* adsorbate-free Al(111), C atom (bonded to 2 C and N) of intact adsorbed aniline, adsorption density 0.91 nm⁻²: RPBE ΔSCF on r²SCAN+rVV10 geometries (remark: its lab check passed, but had no case like this) C 1s binding energy (referenced to the Fermi level, calibrated to one measured line) 285.97 eV
* w-Al0.67Sc0.33N(0001) capacitor (Al(111) electrodes, shorted, V = 0), 8 cation planes thick, ordered alloy with zigzag chains of the rarer cation, fcc Al strained to fit the film, abrupt single-domain model, with 1 N added for each outermost cation at its top interface, at the bottom electrode: r²SCAN+rVV10 (remark: this method missed its lab check; an electrode reconstructed; a band edge is near the Fermi level in r2SCAN+rVV10, so carriers may spill into the film; includes any change in the interface's bonding) ΔφBn on switching P from pointing toward the electrode to pointing away from it -0.31 eV, n-type SBH difference between polarization states (away from minus toward the electrode, scaled to large film thickness) -0.33 eV, effective screening length of the metal–ferroelectric interface -0.014 angstrom
* amorphous InGaZnO4 (cooled at 270 K/ps), O atom (neighbours Ga at 1.84 Å (which has 4 O), Ga at 1.91 Å (5 O), Zn at 2.02 Å (5 O)), defect-free, quenched sample 5: r2SCAN (remark: not checked against measurements; a learned potential made the glass) O 1s binding energy shift in the initial-state approximation, relative to the O mean in the pristine film -0.60 eV
* free-standing 2H-WTe2 monolayer with an adsorbed Te atom: rev-vdW-DF2 stable charge state at midgap Fermi level 0.00 e
* OH-terminated α-cristobalite SiO2(101) (4.9 single silanols/nm²), etch step (*O)3SiF + HF(g) + H2O(g) → (*O)2SiF2 + *OH + H2O(g) (HF breaking the Si-O back bond, with H2O as the proton's relay), 1.63 nm² surface cell: ωB97M-V//r²SCAN+rVV10 with a CCSD(T) cluster correction (remark: r2SCAN+rVV10 missed its lab check on barriers; a better way to the gas may need less; a lower path may exist) Ea,overall (largest rise from any state to a later one, incl. desorption) 1.48 eV
* In-Ga-Zn oxide (amorphous, 1:1:2 metal atomic ratio), O atom (bonded to 1 Ga and 2 Zn; 3.68 Å from the defect) at an O vacancy (charge +2; the missing O was bonded to 2 In and 1 Ga; nearest metals In at 2.2 Å, Ga at 2.5 Å, In at 2.5 Å, Zn at 3.4 Å and In at 3.9 Å): LAK on r²SCAN geometries (remark: such values missed their lab check; a learned potential made the glass; includes a lasting rearrangement of the glass) ¹⁷O quadrupole coupling constant (C_Q) 4.19 MHz
* AlRu in Pm-3m, stretched along [111] with all other stress components relaxed to a constant 4 GPa hydrostatic pressure, stress and strain in excess of their hydrostatic values: r2SCAN (remark: run without spin, though a magnetic state lies lower at the highest stress; past the first instability in r2SCAN) true tensile stress σ at ε = 30% 26.0 GPa
* Cu(111) with subsurface interstitial H, H adlayer at 15.8 at./nm² (8 at./cell), most weakly held atom buried at its energetically preferred site no more than 2.15 Å down, rest of the layer still on the surface: rev-vdW-DF2 (remark: this method missed its lab check on pure metals; metastable, as a structure with another adatom moved lies lower) energy relative to the H adatom 0.37 eV
* SiC in P63mc, 4H, (11-20)[0001] shear, all other stress components relaxed: r2SCAN lowest Christoffel eigenvalue ρv² over all propagation directions at 21% shear strain 82.7 GPa, lowest Christoffel eigenvalue ρv² over all propagation directions at 31.5% shear strain 16.0 GPa
* ordered Hf0.5Zr0.5O2 in Cmmm, H_O defect, at the 4g position coordinated by 1 Hf and 2 Zr atoms, mean bond length 2.10 Å: r²SCAN with HSE06 band edges + a polaron self-interaction correction (remark: the carriers may be the host's own; such peaks were too low in GaN; this method missed its lab check on levels) PL peak position for radiative hole capture by the 0 charge state 3.54 eV
* gas-phase dissociative electron attachment e⁻ + ZrCl3(OPh) → ZrCl2(OPh)⁻ + Cl: B2GP-PLYP-D3(BJ)//ωB97X-D3(BJ) (remark: not checked against measurements) thermochemical onset at 0 K 3.87 eV
* Mo in Im-3m, interstitial-interstitial N–O complex, periodic simulation cell of 108 sites: r2SCAN d(N–O) in the lowest-energy structure found 2.52 angstrom